First-principles data

compound & space group & system & theory & remark & ¹⁷⁷Hf isotropic hyperfine parameter a$_{iso}$ [MHz] & ¹⁷⁷Hf anisotropic hyperfine parameter b (A∥ = a + 2b) [MHz] \\
\hline
monoclinic HfO$_2$ & P2$_1$/c, #14 & complex formed by Nb replacing Hf and an O vacancy ($\mathrm{Nb_{Hf}}$–$\mathrm{V_{O}}$), charge -3, spin 1, on the O site with 3 Hf at a mean 2.08 Å, about C1 symmetry, nucleus: Hf with 6 O at 2.11 to 2.46 Å and 1 Nb at 2.78 Å, 2.78 Å from the atom with the most spin & r2SCAN on HSE06 geometries & hardly checked against measurements for such a metal; the ground state is unsure; the isotropic part lacks core polarization & 67.8 & 4.06 \\